Simulation summary

FeThF6 (space group I4/mmm) was studied in r²SCAN+U, where its Fe spin moment magnitude (with SOC) equals 3.47 Bohr magnetons and its net spin moment μS from a spin-orbit calculation equals 4.00 μB per formula unit.
Within r2SCAN, Gd2W4O15 (space group P-1) is found to have a Gd spin moment magnitude (with SOC) of 6.84 Bohr magnetons.
Within r²SCAN+U, LiScPu2O8 (space group #65) is found to have a Pu spin moment magnitude (with SOC) of 1.82 Bohr magnetons.
Rb2NpBr6 (space group P4/mnc) was studied in r²SCAN+U, where its Np spin moment magnitude (with SOC) equals 2.83 Bohr magnetons.
RhPt3 (space group Cmmm) was studied in r2SCAN, where its Rh spin moment magnitude (with SOC) equals 0.42 Bohr magnetons, its Pt spin moment magnitude (with SOC) equals 0.21 Bohr magnetons and its net spin moment μS from a spin-orbit calculation equals 1.01 μB per formula unit.
Within r2SCAN, NaNpWO4(SO4) (space group #5) is found to have a Np spin moment magnitude (with SOC) of 3.32 Bohr magnetons.
Within r2SCAN, Co2PdPt2 (space group #12) is found to have a Co spin moment magnitude (with SOC) of 2.21 Bohr magnetons, a Pd spin moment magnitude (with SOC) of 0.27 Bohr magnetons, a Pt spin moment magnitude (with SOC) of 0.39 Bohr magnetons and a net spin moment μS from a spin-orbit calculation of 5.20 μB per formula unit.
TlCuAlF6 (space group #5) was studied in r²SCAN+U, where its Cu spin moment magnitude (with SOC) equals 0.81 Bohr magnetons and its net spin moment μS from a spin-orbit calculation equals 1.00 μB per formula unit.
YBi2IrO8 (space group #65) was studied in r2SCAN, where its Ir spin moment magnitude (with SOC) equals 0.61 Bohr magnetons.
HfFe4Ni15 (space group P4/mmm) was studied in r2SCAN, where its Fe spin moment magnitude (with SOC) equals 3.23 Bohr magnetons and its net spin moment μS from a spin-orbit calculation equals 21.17 μB per formula unit.
RbMnVI6 (space group #5) was studied in r²SCAN+U+rVV10, where its Mn spin moment magnitude (with SOC) equals 4.61 Bohr magnetons, its V spin moment magnitude (with SOC) equals 2.03 Bohr magnetons and its net spin moment μS from a spin-orbit calculation equals 7.01 μB per formula unit.
AuCr2HS4 (space group #187) was studied in r2SCAN, where its Cr spin moment magnitude (with SOC) equals 2.75 Bohr magnetons.
Fe3RhIr6 (space group #11) was studied in r2SCAN, where its Rh spin moment magnitude (with SOC) equals 0.18 Bohr magnetons.
Within r2SCAN, NiPt (space group Pmmn) is found to have a Ni spin moment magnitude (with SOC) of 0.95 Bohr magnetons, a Pt spin moment magnitude (with SOC) of 0.36 Bohr magnetons and a net spin moment μS from a spin-orbit calculation of 1.22 μB per formula unit.
Rb2Ba3US6 (space group C2/m) was studied in r²SCAN+rVV10, where its U spin moment magnitude (with SOC) equals 1.82 Bohr magnetons.
MnPd12Sn3 (space group #123) was studied in r2SCAN, where its Mn spin moment magnitude (with SOC) equals 4.21 Bohr magnetons and its net spin moment μS from a spin-orbit calculation equals 4.80 μB per formula unit.
Sc2HfCo (space group #63) was studied in r2SCAN, where its Co spin moment magnitude (with SOC) equals 0.50 Bohr magnetons.
FeIr6Ga5 (space group #71) was studied in r2SCAN, where its Fe spin moment magnitude (with SOC) equals 3.36 Bohr magnetons and its net spin moment μS from a spin-orbit calculation equals 4.35 μB per formula unit.
CuMoTeO6 (space group #18) was studied in r²SCAN+rVV10, where its Cu spin moment magnitude (with SOC) equals 0.70 Bohr magnetons and its net spin moment μS from a spin-orbit calculation equals 1.00 μB per formula unit.
Sr2MnNpS6 (space group P21/c) was studied in r2SCAN, where its Mn spin moment magnitude (with SOC) equals 3.91 Bohr magnetons, its Np spin moment magnitude (with SOC) equals 2.06 Bohr magnetons and its net spin moment μS from a spin-orbit calculation equals 5.91 μB per formula unit.
Within r2SCAN, Y2TaCo2 (space group #71) is found to have a Co spin moment magnitude (with SOC) of 0.74 Bohr magnetons.
Ni6GaSn (space group #187) was studied in r2SCAN, where its Ni spin moment magnitude (with SOC) equals 0.22 Bohr magnetons.
K2CrPu3O12 (space group #12) was studied in r2SCAN, where its Cr spin moment magnitude (with SOC) equals 2.13 Bohr magnetons and its net spin moment μS from a spin-orbit calculation equals 7.71 μB per formula unit.
MnAu2Zn5 (space group #139) was studied in r2SCAN, where its Mn spin moment magnitude (with SOC) equals 3.56 Bohr magnetons.